compound & space group & system & theory & result & lab value \\
\hline
W7Si3 & P6_3/mmc, hexagonal & - & r²SCAN & mass density 14.97 g cm⁻³; energy above the lowest-energy combination of other phases 271 meV per atom; cohesive energy 6.85 eV atom⁻¹; density of states at the Fermi level 0.65 per eV per atom & - \\
Ca3Ti2VN6 & P-1, triclinic & - & r²SCAN & largest site-resolved magnetic moment 0.61 μB; saturation magnetization 0.00 T; energy gain of the FM state over the most stable alternative spin configuration -25 meV per magnetic atom & - \\
FePd2ZnAs & P4/nmm, tetragonal & double counting: fixed, bands: pbesol, kelvin: 600 & PBEsol+DMFT at 600 K with a fixed double counting & spectral weight on magnetic ions normalised to the total at the poorer edge of the DMFT energy gap, assigned 0 if there is no gap or a broad band sets it 0.00 % & - \\
orthorhombic Ga2Se3 & Imm2 & - & r²SCAN+rVV10 & heat of formation -0.69 eV atom⁻¹ & Ga2Se3 (phase not stated): formation enthalpy = -405.85 kJ/mol (298 K) \\
Rb7InGe8Te12 & R3, rhombohedral & - & r²SCAN+rVV10 & heat of formation -0.49 eV atom⁻¹ & - \\
Mn2TaV3Sb2Te4 & P-3m1, trigonal & - & r²SCAN+rVV10 & average volume per atom 22.7 Å³ per atom & - \\
Cu3RuO4 & C2/m & - & r²SCAN & heat of formation -0.67 eV atom⁻¹ & - \\
TiGe5 & I4/mcm & - & r²SCAN & average volume per atom 18.6 Å³ per atom & - \\